Calculated properties

compound, space group, system, functional, maximum atom-resolved spin moment [μB]
CoCuF6, C2/m, "Ag substituting for Cu, 1 in 4", HISS, 3.340